Q: What does DD-RSH-CAM give for a Ru interstitial defect in gallium nitride (GaN) (remark: a lower state may be missing; a charge may not be stable; this method missed its lab check on levels)?
A: The emission width at 300 K (hole capture at charge +1) is 0.64 eV.

Q: What does LAK ΔSCF on r2SCAN geometries give for an In atom (with a share of the trapped electrons; neighbours O at 2.10, 2.23, 2.31 and 2.47 Å; nearest metal Zn at 2.65 Å; 2.6 Å from the defect) at interstitial H (charge -1; as a hydroxyl; nearest metals Zn at 2.5 Å, In at 2.6 Å, In at 2.6 Å, Ga at 2.7 Å and Zn at 2.9 Å) in In-Ga-Zn oxide (amorphous, 5:1:6 metal atomic ratio) (remark: not checked against measurements; a learned potential made the glass; it may ionize in a larger cell; metals trap two of the electrons, and in HSE06 such forms are almost never as stable as charge +1; without the cell's charged background, about 0.2 eV higher per unit of positive charge)?
A: The core-level In 3d binding-energy shift (relative to its element's mean in the defect-free film) is -0.59 eV.